First-principles data

When the In3MgBa (1 0 0) surface in I-4m2, tetragonal (4.8 Å thick film) is calculated with r²SCAN, the electronic DOS in a window of about ±0.2 eV centered on the Fermi energy is 0.423 states/eV per atom.

We ran SevenNet-0+D3(BJ) (machine-learned potential) on a neutral vacant O site (site 2 of 2) in LuGe2TaO8 in I-4, tetragonal (24 atoms per supercell, pure elements as reference) and found that its energy of formation is 3.87 eV.

When the (110) surface of Pb3Se2Te in P2/m (3.8 Å film) is calculated with mBEEF, the VBM depth below vacuum is 4.54 eV.

When the InPtMg2Sr (1 0 0) surface in I4mm, tetragonal (13.1 Å thick film) is calculated with SOGGA (remark: doubtful: it includes the strain energy of another functional's geometry), the surface energy γ is 0.89 J m⁻².

We ran r²SCAN on ordered Mg0.25Cd0.75Te0.5Se0.5 in Cmm2, orthorhombic and found that its reciprocal of the direction-averaged inverse hole effective mass is 0.302 m₀, its Hill-averaged shear modulus G_H is 14.75 GPa, its Hill-averaged Young's modulus is 39.88 GPa, its alloy formation enthalpy from the P-43m parent compounds MgCd3Te4 and MgCd3Se4 is 15.49 meV/atom, its Hill-averaged Poisson ratio is 0.352 and its speed of sound (longitudinal, polycrystalline) is 3.553 km s⁻¹.

When SnGe10Si in P3m1, trigonal is calculated with r²SCAN, the a is 4.053 Å and the lattice constant c is 19.88 Å.

We ran HSE on the GaRu3Ti2 (1 1 0) surface in P4/mmm, tetragonal (8.6 Å thick film) and found that its electron work function is 4.52 eV.

When ordered Cd0.5Hg0.5S0.5Te0.5 in I2_12_12_1, orthorhombic is calculated with HSEsol, the calculated widest band gap in the vicinity of the Fermi level is 0.622 eV and the calculated energy separation between the highest filled and lowest empty states is 0.622 eV.

We ran HSE on a (001) film of Ni2Al5 (about 10 Å thick) and found that its electronic DOS in a window of about ±0.2 eV centered on the Fermi energy is 0.289 states/eV per atom.

When Bi incorporated on the Se sublattice (site 2 of 6) in ordered Hf0.25Zr0.75Se1.5Te0.5 in P3m1, trigonal (1 out of 18) is calculated with SCAN+rVV10 (remark: doubtful: it includes the strain energy of another functional's geometry), the energy of substitution is 2.84 eV.

We ran HSE on the Ni6Sc2Si (1 1 0) surface in C2/m, monoclinic (8.6 Å thick film) and found that its electron work function is 3.56 eV.

We ran HSE03 on Pb incorporated on the Mg sublattice in Pd5YMg2 in I4/mmm, tetragonal (1 out of 8) and found that its electronic DOS in a window of about ±0.4 eV centered on the Fermi energy is 0.284 states/eV per atom.